{"compound": "monoclinic intermetallic Li₅Mg₂Ag₅", "space_group": "C2/m", "system": "(201) face", "method": "DFT (r2SCAN)", "electron work function [eV]": 3.01}
{"compound": "orthorhombic scandium platinum silicide (ScPtSi)", "space_group": "Pnma", "system": "(201) face", "method": "DFT (r2SCAN)", "electron work function [eV]": 3.83}
{"compound": "Sr2PtAs2", "space_group": "C2/m", "system": "(112) surface", "method": "DFT (r2SCAN)", "electron work function [eV]": 3.71}
{"compound": "cubic intermetallic FeIr₃", "space_group": "Pm3̄m", "system": "(110) face", "method": "DFT (r2SCAN)", "electron work function [eV]": 4.84}
{"compound": "HfNb2Mo", "space_group": "Immm", "system": "(010) surface", "method": "DFT (r2SCAN)", "electron work function [eV]": 4.56}
{"compound": "orthorhombic lanthanum indium telluride (La₂InTe)", "space_group": "Cmcm", "system": "(010) face", "method": "DFT (r2SCAN)", "electron work function [eV]": 3.25}
{"compound": "Heusler Pd₂MnGe", "space_group": "Fm3̄m", "system": "(211) face", "method": "DFT (r2SCAN)", "electron work function [eV]": 4.40}
{"compound": "TiVC2", "space_group": "R-3m", "system": "(10-14) surface", "method": "DFT (r2SCAN)", "electron work function [eV]": 4.11}